Calculated properties

a single Ni adatom on Ru(0001) by r2SCAN+rVV10 => distance to the nearest Ru atom (at the easiest hop's saddle) 2.36 Å, height above the clean surface's outermost atom (at the easiest hop's saddle) 1.87 Å, Bader charge (at the easiest hop's saddle) 0.10 e, magnitude of its Hirshfeld spin moment (at the easiest hop's saddle) 1.02 μB